A neutral Nb-on-Mo antisite (site 1 of 4) in NbMo15 (Pm-3m) (32-atom cell) was studied in r2SCAN meta-GGA, where its N(E) within ~0.4 eV of EF equals 0.532 states/eV per atom.